| compound | symmetry | theory | remark | formation enthalpy [eV per atom] |
|---|---|---|---|---|
| Na5AlSe2S2 | P21 | LDA | doubtful: it includes the strain energy of another functional's geometry | -1.2 |
| Be$_{3}$ZnO$_{4}$ | Amm2 | GGA-PBE | - | -2.3 |